{"formula": "Si3N4 on the polar faces of GaN", "case": "N atom (bonded to 2 Si at 1.65 to 1.66 Å with an angle of 142°; 3.3 Å from the defect's centre; 2.1 Å into the amorphous Si3N4 from the interface at the N face (000-1) of GaN) at an N vacancy (charge +1; 5.3 Å into the amorphous Si3N4 from the interface at the N face (000-1) of GaN) in a stack", "xc": "HSE06 ΔSCF", "remark": "atoms' shifts narrowly missed their lab check; one small model of the interface; includes a wider rearrangement of the stack; atoms move off their sites; a bond of the stack has broken", "ΔBE (N 1s, same atom, with defect minus without) [eV]": -2.13}
{"formula": "amorphous InGaZnO4 surface with OH at an areal density of 6.9 nm⁻²", "case": "N atom (in C6H17HfN2O; bonded to 2 C and Hf) of the adsorbed product of the step O-Hf(NEtMe)3* + H2O → O-Hf(NEtMe)2(OH)* + HNEtMe (earlier: Hf(NEtMe)4 binds at O-H and loses NEtMe as HNEtMe), coverage 0.86 per nm²", "xc": "HSE06 ΔSCF on r2SCAN+rVV10 geometries", "remark": "not checked against measurements; one small patch, and a learned potential made the glass; the surface is metastable, as it has a lower form; the product may have lower forms", "binding-energy offset of the N 1s photoemission line from that of N bonded to one Hf and 2 C in Hf(NMeEt)4 gas [eV]": -1.01}
{"formula": "Mo(110) with half a monolayer of O adsorbed at three-fold hollows in a (2×1) pattern", "case": "N atom (bonded to 2 C and Ti; one of 2 alike) of intact adsorbed Ti(NMe2)4, coverage 0.89 per nm²", "xc": "PBEsol ΔSCF on r2SCAN+rVV10 geometries", "remark": "not checked against measurements; at best metastable, as a reacted form is lower", "N 1s BE shift vs. N bonded to 2 C and Ti in Ti(NMe2)4(g) (adsorbate-free surface WF added) [eV]": 0.14}
{"formula": "amorphous SiO2 surface with OH at an areal density of 4.1 nm⁻²", "case": "N atom (in a molecule with no bond to the surface; bonded to 2 C and Ta; one of 4 alike) of intact adsorbed Ta(NMe2)5, coverage 0.69 per nm²", "xc": "r2SCAN ΔSCF on r2SCAN+rVV10 geometries", "remark": "not checked against measurements; one small patch, and a learned potential made the glass; the surface is metastable, as it has a lower form; at best metastable, as a reacted form is lower", "nitrogen 1s core-level binding-energy shift relative to N bonded to 2 C and Ta in gaseous Ta[N(CH3)2]5, mean of 4 atoms of this kind [eV]": -0.03, "initial-state contribution to the N 1s core-level binding-energy shift relative to N bonded to 2 C and Ta in gaseous Ta(NMe2)5, averaged over 4 such atoms [eV]": 0.65, "final-state (screening) part of the N 1s shift relative to N bonded to 2 C and Ta in gaseous Ta(NMe2)5, a mean over 4 such atoms [eV]": -0.68}
{"formula": "m-hafnium(IV) oxide", "case": "pair made of nitrogen in an interstitial position and zirconium on the hafnium site (N_i–Zr_Hf), charge +3, atom: N with 3 O at 1.40 to 1.44 Å, 1 Zr at 2.36 Å and 2 Hf at 2.82 to 2.85 Å, part of the defect", "xc": "PBEsol ΔSCF on r2SCAN geometries", "remark": "such values missed their lab check", "N 1s core-level shift with respect to N_O in the -1 charge state [eV]": 9.26}
{"formula": "wurtzite aluminium nitride", "sg": "P63mc", "case": "potassium on the aluminum site (KAl), charge -2, atom: N with 3 Al at 1.79 to 1.80 Å and 1 K at 2.37 Å, 2.4 Å from the defect", "xc": "r2SCAN ΔSCF", "remark": "such values missed their lab check", "N 1s core-electron binding energy shift (ΔCEBE) relative to the pristine lattice [eV]": -2.44, "N 1s BE shift due to initial-state effects, relative to the perfect lattice [eV]": -2.42, "final-state relaxation contribution to the N 1s BE shift from the perfect-lattice value [eV]": -0.02}
{"formula": "wurtzite gallium mononitride", "case": "iridium on the gallium site (IrGa), charge +2, atom: N with 1 Ir at 1.93 Å and 3 Ga at 2.02 Å, 1.9 Å from the defect", "xc": "HSE06 ΔSCF on r2SCAN geometries", "remark": "such values missed their lab check", "N 1s core-electron binding energy shift (ΔCEBE) relative to the pristine lattice [eV]": 1.84}
{"formula": "bare Cu(100)", "case": "N atom (bonded to N and O, and to Cu of the surface) of intact adsorbed N2O, coverage 0.99 per nm²", "xc": "r2SCAN ΔSCF on r2SCAN+rVV10 geometries", "remark": "not checked against measurements; at best metastable, as a reacted form is lower", "core-level N 1s binding-energy shift (relative to N bonded to N and O in gaseous N2O, after adding the adsorbate-free surface's work function) [eV]": -8.20, "initial-state part of the N 1s shift (relative to N bonded to N and O in gaseous N2O, after adding the adsorbate-free surface's work function) [eV]": -2.73, "final-state (screening) part of the N 1s shift (relative to N bonded to N and O in gaseous N2O, after adding the adsorbate-free surface's work function) [eV]": -5.47}
{"formula": "pseudomorphic Al0.25Ga0.75N/GaN(0001)", "case": "N atom (bonded to 1 Al at 1.90 Å and 3 Ga at 1.94 to 1.98 Å; 3.2 Å from the defect's centre; 6.0 Å into the Al0.25Ga0.75N from the interface at the Ga face (0001) of GaN) at an N vacancy (charge +1; 6.1 Å into the Al0.25Ga0.75N from the interface at the Ga face (0001) of GaN) in a stack", "xc": "PBEsol ΔSCF on HSE06 geometries", "remark": "atoms' shifts narrowly missed their lab check; one small model of the interface; the alloy is an ordered stand-in", "ΔBE (N 1s, same atom, with defect minus without) [eV]": 0.36, "N 1s chemical shift due to initial-state effects, relative to the same atom in the defect-free system [eV]": 0.48, "final-state term of ΔE_B(N 1s) relative to the same atom in the defect-free model [eV]": -0.12}
{"formula": "α-Al2O3 (0001) (hydroxylated, bridging OH: 15.3 nm⁻²)", "case": "N atom (in C7H11NZr; bonded to 2 C and Zr; accepting an H bond from O) of the adsorbed product of the step O-H* + O-Zr(C5H5)(NMe2)2* → (O)2Zr(C5H5)(NMe2)* + HNMe2 (earlier: ZrCp(NMe2)3 binds at O-H and loses NMe2 as HNMe2), coverage 0.73 per nm²", "xc": "HSE06 ΔSCF on r2SCAN+rVV10 geometries", "remark": "not checked against measurements; the product may have lower forms", "shift in N 1s binding energy from N bonded to 2 C and Zr in gas-phase ZrCp(NMe2)3 (mean over 3 atoms) [eV]": -1.26}
{"formula": "clean Ge(100)-p(2×2) with buckled dimers", "case": "N atom (in C2H6N; bonded to 2 C, and to Ge of the surface) of the adsorbed product of the step Ti(NMe2)4 → Ti(NMe2)3* + NMe2*, coverage 0.78 per nm²", "xc": "HSE06 ΔSCF on r2SCAN+rVV10 geometries", "remark": "not checked against measurements; the product may have lower forms", "N 1s core-level shift with respect to N bound to 2 C and Ti in gaseous Ti(NMe2)4 [eV]": -0.35}
{"formula": "hydroxylated m-ZrO2(001) at a bridging OH coverage of 7.5 nm⁻²", "case": "N atom (in C8H26HfN4; bonded to H, 2 C and Hf; donating an H bond to O) of reacted Hf(NMe2)4 (turned into C8H26HfN4 (with H2 from the slab, on O)), coverage 0.93 per nm²", "xc": "HSE06 ΔSCF on r2SCAN+rVV10 geometries", "remark": "not checked against measurements; other products may be lower", "shift of the nitrogen 1s binding energy from that of nitrogen bonded to 2 C and one Hf in tetrakis(dimethylamino)hafnium vapour [eV]": 1.64}